First-principles data

## bare TiN(100), reaction [C4H9S]* + HfCl4 → Cl* + [C4H9S]HfCl3 at a full inhibitor layer of butanethiol (bound by BuSH → C4H9S* + ½ H2; 5.6 per nm²), less one molecule per cell,, 1.78 nm² cell, gas at 10 Pa
transition-state theory on rev-vdW-DF2//r2SCAN+rVV10 results
remark: not checked against measurements; from a constrained structure, not a true saddle; in the adsorbed product the ligand only bridges to the surface; other bonds change too; the constraint may raise the top; the products lie above the transition state; the reference layer relaxed to a lower form; the separated products may be too high; with estimated vibrations
log₁₀ of the net reaction rate per surface site (s⁻¹) at 150 °C, side reactions ignored: -11.4
log₁₀ of the net reaction rate per surface site (s⁻¹) at 250 °C, side reactions ignored: -9.4
log₁₀ of the net reaction rate per surface site (s⁻¹) at 350 °C, side reactions ignored: -8.1

## NH3 adsorbed on α-cristobalite SiO2(101) with 4.9 F per nm², coverage 0.61 per nm², intact
r2SCAN+rVV10 results
remark: not checked against measurements
adsorption energy (negative if bound): -0.34 eV